First-principles data

Crystal  Space group  System  Functional  Remark  Result  measured
NaLiGe4O6  P-3m1, no. 164  -  PBE  -  density 4.306 g/cm³; mean distance to the nearest neighbour 2.110 Å; lattice constant a 3.033 Å; lattice constant c 20.16 Å; mean distance from the Ge site to its 6 nearest neighbours 2.317 Å  -
KRbMn2F6  Fm-3m  +2.25% biaxial strain in the (001) plane  PBE  -  density 3.600 g/cm³; mean distance to the nearest neighbour 2.322 Å; shortest distance from F to its first shell of neighbours 2.103 Å; longest distance from F to its first shell of neighbours 2.186 Å; strain normal to the (001) plane -1.627 %  -
RbBa2PCl2  P-6m2, no. 187  -  PBE  -  density 3.493 g/cm³; mean distance to the nearest neighbour 3.268 Å; lattice constant a 4.540 Å; lattice constant c 12.30 Å; mean distance from the Rb site to its 6 nearest neighbours 3.350 Å  -
Ti2AlSn  P63/mmc, no. 194  -  PBEsol  -  density 5.580 g/cm³; mean distance to the nearest neighbour 2.853 Å; lattice constant a 3.014 Å; lattice constant c 18.26 Å; mean distance from the Al site to its 6 nearest neighbours 2.835 Å  -
LiBiO3  C2/c, no. 15  -  PBE  -  density 6.153 g/cm³; mean distance to the nearest neighbour 2.108 Å; lattice constant a 5.955 Å; lattice constant b 9.345 Å; lattice constant c 10.29 Å; β of the conventional cell 95.84 °  -
PtNi6  R-3m, no. 166  alternating spin-up and spin-down (11-20) planes  PBE  -  density 11.03 g/cm³; mean distance to the nearest neighbour 2.481 Å  -
Pb2ZnF6  I4/mmm, no. 139  -  rVV10  -  density 7.697 g/cm³; mean distance to the nearest neighbour 2.241 Å; lattice constant a 4.027 Å; lattice constant c 15.80 Å; mean distance from the F site to its first shell of neighbours 2.576 Å  -
cubic Mn3Ga  Fm-3m, no. 225  -0.5% isotropic strain within the (001) plane  PBE  not the ground state  density 8.197 g/cm³; mean distance to the nearest neighbour 2.490 Å; shortest distance from Mn to its first shell of neighbours 2.490 Å; longest distance from Mn to its first shell of neighbours 2.490 Å; strain normal to the (001) plane 0.872 %  unstrained Mn3Ga (tetragonal, I4/mmm): density 7184 kg/m³ (300 K, from X-ray cell)
TiGe3O8  Immm, no. 71  -  PBE  -  density 5.441 g/cm³; mean distance to the nearest neighbour 1.910 Å; lattice constant a 5.863 Å; lattice constant b 6.386 Å; lattice constant c 6.419 Å; mean distance from the Ge site to its 6 nearest neighbours 1.925 Å  -
MoCd6  Fm-3m, no. 225  -  PBEsol  -  density 8.732 g/cm³; mean distance to the nearest neighbour 2.959 Å; lattice constant a 8.369 Å; mean distance from the Cd site to its 10 nearest neighbours 2.959 Å  -
RhNiCuAl3  P4mm, no. 99  -  PBEsol  -  density 6.720 g/cm³; mean distance to the nearest neighbour 2.525 Å; lattice constant a 2.942 Å; lattice constant c 8.740 Å; mean distance from the Rh site to its 14 nearest neighbours 2.725 Å  -
spinel LiTi2O4  -  -1.5% isotropic strain within the (001) plane  PBEsol  -  density 3.850 g/cm³; mean distance to the nearest neighbour 1.974 Å; shortest distance from Li to its first shell of neighbours 1.970 Å; longest distance from Li to its first shell of neighbours 1.970 Å; strain normal to the (001) plane 1.515 %  -
γ′-Ni4N  -  +1% isotropic strain within the (110) plane  PBEsol  -  density 8.237 g/cm³; mean distance to the nearest neighbour 1.988 Å; shortest distance from Ni to its first shell of neighbours 1.838 Å; longest distance from Ni to its first shell of neighbours 2.626 Å; strain normal to the (110) plane -1.126 %  -
Na2Al2SSe3  P3m1  -  PBE+D3(BJ)  -  density 3.147 g/cm³; mean distance to the nearest neighbour 2.382 Å; lattice constant a 3.949 Å; lattice constant c 14.42 Å; mean distance from the Na site to its 4 nearest neighbours 2.847 Å  -
MoSi2-type Ti2Pd  -  -  PBE  -  density 6.926 g/cm³; mean distance to the nearest neighbour 2.747 Å; lattice constant a 3.121 Å; lattice constant c 9.950 Å; mean distance from the Ti site to its 14 nearest neighbours 2.946 Å  a = 3.09, c = 10.04 Å (C11b)
K2MoCl6  Fm-3m, no. 225  -  PBEsol  -  density 2.825 g/cm³; mean distance to the nearest neighbour 2.600 Å; lattice constant a 9.689 Å; mean distance from the Mo site to its 6 nearest neighbours 2.364 Å  a = 9.85 Å (K2PtCl6 type)